{"compound": "Zr3Zn2", "space_group": "P4/mmm", "method": "DFT (r2SCAN)", "absorption of a small sphere in water (400 to 700 nm) [μm²/μm³]": 13, "absorption of a small sphere in water (700 to 1350 nm) [μm²/μm³]": 5.1}
{"compound": "Mo3NiRh4", "space_group": "I4/mmm", "method": "DFT (r2SCAN)", "absorption of a small sphere in water (400 to 700 nm) [μm²/μm³]": 6.8, "absorption of a small sphere in water (700 to 1350 nm) [μm²/μm³]": 2.4}
{"compound": "CaGaSi", "space_group": "I41md", "method": "DFT (r2SCAN)", "absorption of a small sphere in water (400 to 700 nm) [μm²/μm³]": 13, "absorption of a small sphere in water (700 to 1350 nm) [μm²/μm³]": 10}
{"compound": "LaTc2C2", "space_group": "Fddd", "method": "DFT (r2SCAN)", "absorption of a small sphere in water (400 to 700 nm) [μm²/μm³]": 12, "absorption of a small sphere in water (700 to 1350 nm) [μm²/μm³]": 4.2}
{"compound": "La2Mg5", "space_group": "Ibam", "method": "DFT (r2SCAN)", "absorption of a small sphere in water (400 to 700 nm) [μm²/μm³]": 22, "absorption of a small sphere in water (700 to 1350 nm) [μm²/μm³]": 5.5}
{"compound": "Sc3SiC3", "space_group": "Cmcm", "method": "DFT (r2SCAN)", "absorption of a small sphere in water (400 to 700 nm) [μm²/μm³]": 14, "absorption of a small sphere in water (700 to 1350 nm) [μm²/μm³]": 7.1}
{"compound": "Cu5Sb", "space_group": "Cmmm", "method": "DFT (r2SCAN)", "absorption of a small sphere in water (400 to 700 nm) [μm²/μm³]": 20, "absorption of a small sphere in water (700 to 1350 nm) [μm²/μm³]": 3.7}
{"compound": "Ca3Au4Al2", "space_group": "C2/m", "method": "DFT (r2SCAN)", "absorption of a small sphere in water (400 to 700 nm) [μm²/μm³]": 25, "absorption of a small sphere in water (700 to 1350 nm) [μm²/μm³]": 5.2}
{"compound": "Ta2Mo", "space_group": "P4/mmm", "method": "DFT (r2SCAN)", "absorption of a small sphere in water (400 to 700 nm) [μm²/μm³]": 13, "absorption of a small sphere in water (700 to 1350 nm) [μm²/μm³]": 4.7}
{"compound": "YAgIn", "space_group": "P63/mmc", "method": "DFT (r2SCAN)", "absorption of a small sphere in water (400 to 700 nm) [μm²/μm³]": 24, "absorption of a small sphere in water (700 to 1350 nm) [μm²/μm³]": 7.1}
{"compound": "Sc3In2", "space_group": "R-3m", "method": "DFT (r2SCAN)", "absorption of a small sphere in water (400 to 700 nm) [μm²/μm³]": 15, "absorption of a small sphere in water (700 to 1350 nm) [μm²/μm³]": 6.6}
{"compound": "Sc2RhGe", "space_group": "P21/m", "method": "DFT (r2SCAN)", "absorption of a small sphere in water (400 to 700 nm) [μm²/μm³]": 15, "absorption of a small sphere in water (700 to 1350 nm) [μm²/μm³]": 4.6}
{"compound": "ScMg2Au4Al", "space_group": "R-3m", "method": "DFT (r2SCAN)", "absorption of a small sphere in water (400 to 700 nm) [μm²/μm³]": 17, "absorption of a small sphere in water (700 to 1350 nm) [μm²/μm³]": 3.1}
{"compound": "ScZrPdAu", "space_group": "F-43m", "method": "DFT (r2SCAN)", "absorption of a small sphere in water (400 to 700 nm) [μm²/μm³]": 27, "absorption of a small sphere in water (700 to 1350 nm) [μm²/μm³]": 7.0}
{"compound": "V5Ga2C3", "space_group": "R-3m", "method": "DFT (r2SCAN)", "absorption of a small sphere in water (400 to 700 nm) [μm²/μm³]": 11, "absorption of a small sphere in water (700 to 1350 nm) [μm²/μm³]": 5.2}
{"compound": "Y4Au3Ge", "space_group": "Pmm2", "method": "DFT (r2SCAN)", "absorption of a small sphere in water (400 to 700 nm) [μm²/μm³]": 25, "absorption of a small sphere in water (700 to 1350 nm) [μm²/μm³]": 6.1}
{"compound": "LaY6In", "space_group": "P4/mmm", "method": "DFT (r2SCAN)", "absorption of a small sphere in water (400 to 700 nm) [μm²/μm³]": 20, "absorption of a small sphere in water (700 to 1350 nm) [μm²/μm³]": 5.1}
{"compound": "Sc2IrGe3", "space_group": "Cm", "method": "DFT (r2SCAN)", "absorption of a small sphere in water (400 to 700 nm) [μm²/μm³]": 12, "absorption of a small sphere in water (700 to 1350 nm) [μm²/μm³]": 4.4}
{"compound": "YCu4Al8Si", "space_group": "I4/mmm", "method": "DFT (r2SCAN)", "absorption of a small sphere in water (400 to 700 nm) [μm²/μm³]": 10, "absorption of a small sphere in water (700 to 1350 nm) [μm²/μm³]": 6.8}
{"compound": "Sc3Hf4TaN8", "space_group": "R-3m", "method": "DFT (r2SCAN)", "absorption of a small sphere in water (400 to 700 nm) [μm²/μm³]": 57, "absorption of a small sphere in water (700 to 1350 nm) [μm²/μm³]": 1.5}
{"compound": "Y5Cu2Au3Al15", "space_group": "I4mm", "method": "DFT (r2SCAN)", "absorption of a small sphere in water (400 to 700 nm) [μm²/μm³]": 12, "absorption of a small sphere in water (700 to 1350 nm) [μm²/μm³]": 4.3}
{"compound": "Ti2MnCu", "space_group": "Fm-3m", "method": "DFT (r2SCAN)", "absorption of a small sphere in water (400 to 700 nm) [μm²/μm³]": 11, "absorption of a small sphere in water (700 to 1350 nm) [μm²/μm³]": 4.0}
{"compound": "Sr4Ti3TaO12", "space_group": "Im-3m", "method": "r2SCAN+U", "absorption of a small sphere in water (400 to 700 nm) [μm²/μm³]": 0.43, "absorption of a small sphere in water (700 to 1350 nm) [μm²/μm³]": 4.2}
{"compound": "La2GaSi2", "space_group": "C2/m", "method": "DFT (r2SCAN)", "absorption of a small sphere in water (400 to 700 nm) [μm²/μm³]": 15, "absorption of a small sphere in water (700 to 1350 nm) [μm²/μm³]": 5.9}